DFT results

* HgSiN2 (Pna21, orthorhombic): HSE06 theoretical smallest direct band-gap energy E_g,dir 2.13 eV
* Sm6MgGe2S14 (P3, trigonal): HSE06 (remark: 4f levels left out) theoretical smallest direct band-gap energy E_g,dir 3.07 eV, theoretical band gap including spin-orbit coupling 2.85 eV
* Ag2CrF8 (P-1): HSE06 theoretical smallest direct band-gap energy E_g,dir 2.82 eV
* Rb3InSb2 (Ibam, orthorhombic): r2SCAN theoretical smallest direct band-gap energy E_g,dir 0.93 eV
* Zn2SiS4 (I-42m, tetragonal): B3LYP theoretical smallest direct band-gap energy E_g,dir 4.29 eV, crystal density 3.09 g cm⁻³, decomposition energy (negative if stable) 26 meV/atom
* GdBi3Fe4O12 (Pm, monoclinic): HSE06 theoretical smallest direct band-gap energy E_g,dir 3.19 eV
* AsN9 (P21/c): HSE06 theoretical smallest direct band-gap energy E_g,dir 4.83 eV, theoretical band gap including spin-orbit coupling 4.82 eV, crystal density 1.81 g cm⁻³, decomposition energy (negative if stable) 772 meV/atom
* Cu2SiTe3 (Cc, monoclinic): r2SCANh theoretical smallest direct band-gap energy E_g,dir 1.02 eV, theoretical band gap including spin-orbit coupling 0.77 eV, crystal density 5.74 g cm⁻³, decomposition energy (negative if stable) 7 meV/atom; vs lab value: Cu2SiTe3 (cubic): density 5.47 g/cm³ (possibly tetragonal)